First-principles data

We ran LAK on r²SCAN geometries on an O atom (bonded to 2 Ga and 1 Zn; 3.91 Å from the defect) at an O vacancy holding one H (charge -1; as H on metal; the missing O was bonded to 1 Ga and 3 Zn; nearest metals Ga at 1.7 Å, Zn at 1.8 Å, Zn at 2.1 Å, Ga at 3.7 Å and In at 3.7 Å) in amorphous InGaZnO4 of low density (4.75 g/cm³) (remark: such values missed their lab check; a learned potential made the glass; it may ionize in a larger cell; metals trap two of the electrons, and in HSE06 such forms are almost never as stable as charge +1) and found that its ¹⁷O quadrupole coupling constant (C_Q) is -3.90 MHz.